DFT results

We ran a collision-limit estimate on ωB97M(2)//PBE0-D3(BJ) on the gas-phase reaction AlMe2Cl(NH2Me) → AlMe2Cl + MeNH2 (remark: not checked against measurements) and found that its log₁₀ of the upper-bound high-pressure-limit rate coefficient in s⁻¹ at 200 °C is 4.3, its log₁₀ of the upper-bound high-pressure-limit rate coefficient in s⁻¹ at 300 °C is 6.7 and its log₁₀ of the upper-bound high-pressure-limit rate coefficient in s⁻¹ at 400 °C is 8.4. We ran a collision-limit estimate on ωB97M-V//PBE0-D3(BJ) on the gas-phase reaction BiEt → Bi + Et (remark: not checked against measurements) and found that its log₁₀ of the upper-bound high-pressure-limit rate coefficient in s⁻¹ at 200 °C is -0.2, its log₁₀ of the upper-bound high-pressure-limit rate coefficient in s⁻¹ at 300 °C is 2.7 and its log₁₀ of the upper-bound high-pressure-limit rate coefficient in s⁻¹ at 400 °C is 4.7. We ran a collision-limit estimate on CCSD(T)//PBE0-D3(BJ) on the gas-phase reaction P(NMe2)2 → P(NMe2) + NMe2 (remark: not checked against measurements) and found that its log₁₀ of the upper-bound high-pressure-limit rate coefficient in s⁻¹ at 200 °C is -10.3, its log₁₀ of the upper-bound high-pressure-limit rate coefficient in s⁻¹ at 300 °C is -5.3 and its log₁₀ of the upper-bound high-pressure-limit rate coefficient in s⁻¹ at 400 °C is -1.8. When the gas-phase reaction Ti(NEtMe)(OMe)3 → Ti(OMe)3 + NEtMe is calculated with a collision-limit estimate on r2SCAN-D4//PBE0-D3(BJ) (remark: not checked against measurements), the log₁₀ of the upper-bound high-pressure-limit rate coefficient in s⁻¹ at 200 °C is -10.8, the log₁₀ of the upper-bound high-pressure-limit rate coefficient in s⁻¹ at 300 °C is -5.2 and the log₁₀ of the upper-bound high-pressure-limit rate coefficient in s⁻¹ at 400 °C is -1.2. We ran a collision-limit estimate on r2SCAN-D4//PBE0-D3(BJ) on the gas-phase reaction GeH2 → GeH + H (remark: not checked against measurements) and found that its log₁₀ of the upper-bound high-pressure-limit rate coefficient in s⁻¹ at 200 °C is -15.2, its log₁₀ of the upper-bound high-pressure-limit rate coefficient in s⁻¹ at 300 °C is -9.8 and its log₁₀ of the upper-bound high-pressure-limit rate coefficient in s⁻¹ at 400 °C is -5.9. When the gas-phase reaction Rh(allyl)(C2H4)2 → Rh(C2H4)2 + allyl is calculated with a collision-limit estimate on PBE0-D3(BJ) (remark: not checked against measurements), the log₁₀ of the upper-bound high-pressure-limit rate coefficient in s⁻¹ at 200 °C is -7.8, the log₁₀ of the upper-bound high-pressure-limit rate coefficient in s⁻¹ at 300 °C is -3.0 and the log₁₀ of the upper-bound high-pressure-limit rate coefficient in s⁻¹ at 400 °C is 0.3. When the gas-phase reaction YCp2(OH) → YCp2 + OH is calculated with a collision-limit estimate on PBE0-D3(BJ) (remark: not checked against measurements), the log₁₀ of the upper-bound high-pressure-limit rate coefficient in s⁻¹ at 200 °C is -39.2, the log₁₀ of the upper-bound high-pressure-limit rate coefficient in s⁻¹ at 300 °C is -29.4 and the log₁₀ of the upper-bound high-pressure-limit rate coefficient in s⁻¹ at 400 °C is -22.5. When the gas-phase reaction PtCl2(PMe3)2 → PtCl2(PMe3) + PMe3 is calculated with a collision-limit estimate on ωB97M-V//PBE0-D3(BJ) (remark: not checked against measurements), the log₁₀ of the upper-bound high-pressure-limit rate coefficient in s⁻¹ at 200 °C is -3.8, the log₁₀ of the upper-bound high-pressure-limit rate coefficient in s⁻¹ at 300 °C is 0.3 and the log₁₀ of the upper-bound high-pressure-limit rate coefficient in s⁻¹ at 400 °C is 3.1. When the gas-phase reaction W(NtBu)2(OMe)2 → W(NtBu)2(OMe) + OMe is calculated with a collision-limit estimate on ωB97M-V//PBE0-D3(BJ) (remark: not checked against measurements), the log₁₀ of the upper-bound high-pressure-limit rate coefficient in s⁻¹ at 200 °C is -25.2, the log₁₀ of the upper-bound high-pressure-limit rate coefficient in s⁻¹ at 300 °C is -17.3 and the log₁₀ of the upper-bound high-pressure-limit rate coefficient in s⁻¹ at 400 °C is -11.8. We ran a collision-limit estimate on r2SCAN-D4//PBE0-D3(BJ) on the gas-phase reaction MoCpH(CO)3 → MoCp(CO)3 + H (remark: not checked against measurements) and found that its log₁₀ of the upper-bound high-pressure-limit rate coefficient in s⁻¹ at 200 °C is -14.0, its log₁₀ of the upper-bound high-pressure-limit rate coefficient in s⁻¹ at 300 °C is -8.7 and its log₁₀ of the upper-bound high-pressure-limit rate coefficient in s⁻¹ at 400 °C is -5.0. When the gas-phase reaction AsCl2(OtBu) → AsCl2 + OtBu is calculated with a collision-limit estimate on PBE0-D3(BJ) (remark: not checked against measurements), the log₁₀ of the upper-bound high-pressure-limit rate coefficient in s⁻¹ at 200 °C is -12.3, the log₁₀ of the upper-bound high-pressure-limit rate coefficient in s⁻¹ at 300 °C is -6.7 and the log₁₀ of the upper-bound high-pressure-limit rate coefficient in s⁻¹ at 400 °C is -2.8. We ran a collision-limit estimate on ωB97M-V//PBE0-D3(BJ) on the gas-phase reaction PCl2(OEt) → PCl2 + OEt (remark: not checked against measurements) and found that its log₁₀ of the upper-bound high-pressure-limit rate coefficient in s⁻¹ at 200 °C is -20.5, its log₁₀ of the upper-bound high-pressure-limit rate coefficient in s⁻¹ at 300 °C is -13.4 and its log₁₀ of the upper-bound high-pressure-limit rate coefficient in s⁻¹ at 400 °C is -8.5. We ran a collision-limit estimate on r2SCAN-D4//PBE0-D3(BJ) on the gas-phase reaction [InH2Me]2 → 2 InH2Me (remark: not checked against measurements) and found that its log₁₀ of the upper-bound high-pressure-limit rate coefficient in s⁻¹ at 200 °C is 6.9, its log₁₀ of the upper-bound high-pressure-limit rate coefficient in s⁻¹ at 300 °C is 8.9 and its log₁₀ of the upper-bound high-pressure-limit rate coefficient in s⁻¹ at 400 °C is 10.3. We ran a collision-limit estimate on r2SCAN-D4//PBE0-D3(BJ) on the gas-phase reaction BH3(OMe2) → BH3 + Me2O (remark: not checked against measurements) and found that its log₁₀ of the upper-bound high-pressure-limit rate coefficient in s⁻¹ at 200 °C is 8.1, its log₁₀ of the upper-bound high-pressure-limit rate coefficient in s⁻¹ at 300 °C is 9.7 and its log₁₀ of the upper-bound high-pressure-limit rate coefficient in s⁻¹ at 400 °C is 10.8. When the gas-phase reaction ZnPh2 → ZnPh + Ph is calculated with a collision-limit estimate on CCSD(T)//PBE0-D3(BJ) (remark: not checked against measurements), the log₁₀ of the upper-bound high-pressure-limit rate coefficient in s⁻¹ at 200 °C is -20.5, the log₁₀ of the upper-bound high-pressure-limit rate coefficient in s⁻¹ at 300 °C is -13.5 and the log₁₀ of the upper-bound high-pressure-limit rate coefficient in s⁻¹ at 400 °C is -8.5. When the gas-phase reaction Ta(vinyl)F4 → TaF4 + vinyl is calculated with a collision-limit estimate on ωB97M-V//PBE0-D3(BJ) (remark: not checked against measurements), the log₁₀ of the upper-bound high-pressure-limit rate coefficient in s⁻¹ at 200 °C is -16.5, the log₁₀ of the upper-bound high-pressure-limit rate coefficient in s⁻¹ at 300 °C is -10.3 and the log₁₀ of the upper-bound high-pressure-limit rate coefficient in s⁻¹ at 400 °C is -6.0. We ran a collision-limit estimate on ωB97M(2)//PBE0-D3(BJ) on the gas-phase reaction [RuCp(CO)2]2 → 2 RuCp(CO)2 (remark: not checked against measurements) and found that its log₁₀ of the upper-bound high-pressure-limit rate coefficient in s⁻¹ at 200 °C is -6.3, its log₁₀ of the upper-bound high-pressure-limit rate coefficient in s⁻¹ at 300 °C is -1.6 and its log₁₀ of the upper-bound high-pressure-limit rate coefficient in s⁻¹ at 400 °C is 1.7. When the gas-phase reaction GeH3(tBu) → GeH3 + tBu is calculated with a collision-limit estimate on r2SCAN-D4//PBE0-D3(BJ) (remark: not checked against measurements), the log₁₀ of the upper-bound high-pressure-limit rate coefficient in s⁻¹ at 200 °C is -8.8, the log₁₀ of the upper-bound high-pressure-limit rate coefficient in s⁻¹ at 300 °C is -3.9 and the log₁₀ of the upper-bound high-pressure-limit rate coefficient in s⁻¹ at 400 °C is -0.5. When the gas-phase reaction WCl5I → WCl5 + I is calculated with a collision-limit estimate on PBE0-D3(BJ) (remark: not checked against measurements; spin-orbit coupling is treated only roughly), the log₁₀ of the upper-bound high-pressure-limit rate coefficient in s⁻¹ at 200 °C is 8.6, the log₁₀ of the upper-bound high-pressure-limit rate coefficient in s⁻¹ at 300 °C is 10.0 and the log₁₀ of the upper-bound high-pressure-limit rate coefficient in s⁻¹ at 400 °C is 11.0. We ran a collision-limit estimate on ωB97M-V//PBE0-D3(BJ) on the gas-phase reaction ZrF4(OH2) → ZrF4 + H2O (remark: not checked against measurements) and found that its log₁₀ of the upper-bound high-pressure-limit rate coefficient in s⁻¹ at 200 °C is 8.5, its log₁₀ of the upper-bound high-pressure-limit rate coefficient in s⁻¹ at 300 °C is 9.8 and its log₁₀ of the upper-bound high-pressure-limit rate coefficient in s⁻¹ at 400 °C is 10.6. When the gas-phase reaction RhCp(CO)(PMe3) → RhCp(CO) + PMe3 is calculated with a collision-limit estimate on ωB97M-V//PBE0-D3(BJ) (remark: not checked against measurements; a ground state's spin is unsure), the log₁₀ of the upper-bound high-pressure-limit rate coefficient in s⁻¹ at 200 °C is -7.6, the log₁₀ of the upper-bound high-pressure-limit rate coefficient in s⁻¹ at 300 °C is -2.9 and the log₁₀ of the upper-bound high-pressure-limit rate coefficient in s⁻¹ at 400 °C is 0.3. We ran a collision-limit estimate on CCSD(T)//PBE0-D3(BJ) on the gas-phase reaction B(SMe)3 → B(SMe)2 + SMe (remark: not checked against measurements) and found that its log₁₀ of the upper-bound high-pressure-limit rate coefficient in s⁻¹ at 200 °C is -25.3, its log₁₀ of the upper-bound high-pressure-limit rate coefficient in s⁻¹ at 300 °C is -17.4 and its log₁₀ of the upper-bound high-pressure-limit rate coefficient in s⁻¹ at 400 °C is -11.9. When the gas-phase reaction Ge(NMe2)4 → Ge(NMe2)3 + NMe2 is calculated with a collision-limit estimate on ωB97M(2)//PBE0-D3(BJ) (remark: not checked against measurements), the log₁₀ of the upper-bound high-pressure-limit rate coefficient in s⁻¹ at 200 °C is -13.6, the log₁₀ of the upper-bound high-pressure-limit rate coefficient in s⁻¹ at 300 °C is -7.6 and the log₁₀ of the upper-bound high-pressure-limit rate coefficient in s⁻¹ at 400 °C is -3.4. When the gas-phase reaction Hf(iBu)(OMe)3 → Hf(OMe)3 + iBu is calculated with a collision-limit estimate on CCSD(T)//PBE0-D3(BJ) (remark: not checked against measurements), the log₁₀ of the upper-bound high-pressure-limit rate coefficient in s⁻¹ at 200 °C is -11.9, the log₁₀ of the upper-bound high-pressure-limit rate coefficient in s⁻¹ at 300 °C is -6.0 and the log₁₀ of the upper-bound high-pressure-limit rate coefficient in s⁻¹ at 400 °C is -1.8. When the gas-phase reaction MoCl4(thf)2 → MoCl3(thf)2 + Cl (thf: tetrahydrofuran) is calculated with a collision-limit estimate on ωB97M-V//PBE0-D3(BJ) (remark: not checked against measurements), the log₁₀ of the upper-bound high-pressure-limit rate coefficient in s⁻¹ at 200 °C is -12.6, the log₁₀ of the upper-bound high-pressure-limit rate coefficient in s⁻¹ at 300 °C is -7.4 and the log₁₀ of the upper-bound high-pressure-limit rate coefficient in s⁻¹ at 400 °C is -3.7. We ran a collision-limit estimate on ωB97M(2)//PBE0-D3(BJ) on the gas-phase reaction AlHI2 → AlHI + I (remark: not checked against measurements) and found that its log₁₀ of the upper-bound high-pressure-limit rate coefficient in s⁻¹ at 200 °C is -20.9, its log₁₀ of the upper-bound high-pressure-limit rate coefficient in s⁻¹ at 300 °C is -14.3 and its log₁₀ of the upper-bound high-pressure-limit rate coefficient in s⁻¹ at 400 °C is -9.7. We ran a collision-limit estimate on ωB97M-V//PBE0-D3(BJ) on the gas-phase reaction Nb(nPr)Cl4 → NbCl4 + nPr (remark: not checked against measurements) and found that its log₁₀ of the upper-bound high-pressure-limit rate coefficient in s⁻¹ at 200 °C is 3.9, its log₁₀ of the upper-bound high-pressure-limit rate coefficient in s⁻¹ at 300 °C is 6.7 and its log₁₀ of the upper-bound high-pressure-limit rate coefficient in s⁻¹ at 400 °C is 8.7. When the gas-phase reaction TiPh(OMe)3 → Ti(OMe)3 + Ph is calculated with a collision-limit estimate on r2SCAN-D4//PBE0-D3(BJ) (remark: not checked against measurements), the log₁₀ of the upper-bound high-pressure-limit rate coefficient in s⁻¹ at 200 °C is -10.2, the log₁₀ of the upper-bound high-pressure-limit rate coefficient in s⁻¹ at 300 °C is -4.8 and the log₁₀ of the upper-bound high-pressure-limit rate coefficient in s⁻¹ at 400 °C is -1.0. When the gas-phase reaction Ru(CO)4(N2) → Ru(CO)3(N2) + CO is calculated with a collision-limit estimate on CCSD(T)//PBE0-D3(BJ) (remark: not checked against measurements), the log₁₀ of the upper-bound high-pressure-limit rate coefficient in s⁻¹ at 200 °C is 6.8, the log₁₀ of the upper-bound high-pressure-limit rate coefficient in s⁻¹ at 300 °C is 8.8 and the log₁₀ of the upper-bound high-pressure-limit rate coefficient in s⁻¹ at 400 °C is 10.2. We ran a collision-limit estimate on ωB97M-V//PBE0-D3(BJ) on the gas-phase reaction Ge(NMe2)2(OiPr)2 → Ge(NMe2)(OiPr)2 + NMe2 (remark: not checked against measurements) and found that its log₁₀ of the upper-bound high-pressure-limit rate coefficient in s⁻¹ at 200 °C is -13.7, its log₁₀ of the upper-bound high-pressure-limit rate coefficient in s⁻¹ at 300 °C is -7.7 and its log₁₀ of the upper-bound high-pressure-limit rate coefficient in s⁻¹ at 400 °C is -3.5. We ran a collision-limit estimate on PBE0-D3(BJ) on the gas-phase reaction Fe(OAc)3 → Fe(OAc)2 + OAc (remark: not checked against measurements) and found that its log₁₀ of the upper-bound high-pressure-limit rate coefficient in s⁻¹ at 200 °C is -10.0, its log₁₀ of the upper-bound high-pressure-limit rate coefficient in s⁻¹ at 300 °C is -4.8 and its log₁₀ of the upper-bound high-pressure-limit rate coefficient in s⁻¹ at 400 °C is -1.2. When the gas-phase reaction Ga(OH) → Ga + OH is calculated with a collision-limit estimate on ωB97M(2)//PBE0-D3(BJ) (remark: not checked against measurements), the log₁₀ of the upper-bound high-pressure-limit rate coefficient in s⁻¹ at 200 °C is -35.3, the log₁₀ of the upper-bound high-pressure-limit rate coefficient in s⁻¹ at 300 °C is -26.4 and the log₁₀ of the upper-bound high-pressure-limit rate coefficient in s⁻¹ at 400 °C is -20.2.